DFT results

When HfCrB₂ (space group Amm2, no. 38) is calculated with r²SCAN, the reflectance at 450 nm is 49 %, the reflectance at 550 nm is 48 %, the reflectance at 633 nm is 55 % and the reflectance at 650 nm is 56 %.
When TaRuIrPt (space group Pmmm) is calculated with r²SCAN, the reflectance at 450 nm is 61 %, the reflectance at 550 nm is 61 %, the reflectance at 633 nm is 58 % and the reflectance at 650 nm is 58 %.
We ran r²SCAN on TiOsSi (space group Ima2, no. 46) and found that its reflectance at 450 nm is 55 %, its reflectance at 550 nm is 54 %, its reflectance at 633 nm is 54 % and its reflectance at 650 nm is 53 %.
When CuHgCr₄S₈ (space group F-43m, no. 216) is calculated with r²SCAN, the reflectance at 450 nm is 35 %, the reflectance at 550 nm is 30 %, the reflectance at 633 nm is 33 % and the reflectance at 650 nm is 32 %.
When Sr2Ag4In3Ga (space group P-4m2) is calculated with r²SCAN, the reflectance at 450 nm is 63 %, the reflectance at 550 nm is 77 %, the reflectance at 633 nm is 79 % and the reflectance at 650 nm is 80 %.
When Mg9AgIn2 (space group P4/mmm) is calculated with r²SCAN, the reflectance at 450 nm is 82 %, the reflectance at 550 nm is 84 %, the reflectance at 633 nm is 87 % and the reflectance at 650 nm is 87 %.
We ran r²SCAN on Ca2PdSi3 (space group Fmmm) and found that its reflectance at 450 nm is 38 %, its reflectance at 550 nm is 40 %, its reflectance at 633 nm is 40 % and its reflectance at 650 nm is 40 %.
When ordered Hf₀.₅Zr₀.₅Ni₂Al (space group P-6m2, no. 187) is calculated with r²SCAN, the reflectance at 450 nm is 48 %, the reflectance at 550 nm is 44 %, the reflectance at 633 nm is 41 % and the reflectance at 650 nm is 41 %.